BaLu2O4 (space group Pnma, #62) was studied in GW (G0W0@r²SCAN), where its computed band gap equals 5.4 eV.